HSE06 predicts that Si on C's site in 3C-SiC [F-43m] (3C polytype, charge +1, spin 1/2, about Cs symmetry, nucleus: C with 4 Si at 1.85 to 1.91 Å, 3.15 Å from the atom with the most spin, mean of 2 alike) has an A_iso(¹³C) of 11.9 MHz, a b(¹³C) (where A∥ = a + 2b) of 7.68 MHz, a N↑ − N↓ in the atom's Voronoi cell of 0.070 electrons, an integrated s spin density inside the atomic PAW sphere of 0.003 electrons and a p contribution to the site's PAW-sphere spin magnetisation of 0.041 electrons.